Crystal & Symmetry & Case & Functional & Remark & ΔE_B(Zr 3d) relative to the perfect crystal [eV] & Initial-state contribution to the Zr 3d core-level shift relative to the perfect crystal [eV] & Final-state term of the Zr 3d CLS (referenced to the defect-free bulk) [eV] \\
\hline
monoclinic zirconium dioxide & P21/c & Ca_Zr, charge -2, atom: Zr with 7 O at 1.96 to 2.32 Å, 3.9 Å from the defect & r2SCAN ΔSCF & such values missed their lab check, which had only other elements & -0.50 & -0.54 & 0.04 \\